Simulation summary

[EAM (force field)] TaNi5 (space group Cmmm, no. 65): volume = 11.6 Å³/atom
[DFT-r2SCAN] MgGa2PbN4 (space group I-42m): volume = 13.1 Å³/atom